According to vdW-DF2, HfWSi (space group P3m1, no. 156) (remark: without LO-TO splitting) has a maximum zone-center phonon frequency (no LO-TO splitting) of 387 cm⁻¹.

According to PBEsol, beta-brass (CuZn) (remark: without LO-TO splitting) has a maximum zone-center phonon frequency (no LO-TO splitting) of 210 cm⁻¹.